crystal; space group; theory; result
Cd₃S₂Te; Immm, #71; PET-OMAD-S (machine-learned potential); mean atomic volume 22.2 Å³/atom
AgNi₆Au; P4/mmm, #123; PET-OMat-S (machine-learned potential); mean atomic volume 12.5 Å³/atom
HfSnGe2O8; C2/m; MACE-MPA-0 (machine-learned potential); B_0 194 GPa
Au₃Zn; Immm, #71; DFT (PBEsol); heat of formation -0.14 eV per atom